Simulation summary

LuYZrTa in Pmm2, No. 25, -0.75% isotropic strain within the (001) plane by SevenNet-l3i5 (machine-learned potential) => energy difference ΔE with respect to the unstrained lattice 1.134 meV atom⁻¹, mean biaxial stress (tension positive) -0.964 GPa